Calculated properties

Ti adatom on Hf(0001) / PBEsol (remark: the same calculation in r2SCAN+rVV10 missed its lab check on barriers) / minimum activation energy for surface diffusion by hopping: 0.046 eV
single V atom adsorbed on monolayer 1T-HfS2 / HSE06//r²SCAN+rVV10 (remark: the same calculation in r2SCAN+rVV10 missed its lab check on barriers; the program warned about an electronic state; may depend on the cell and k-mesh) / minimum activation energy for surface diffusion by hopping: 0.564 eV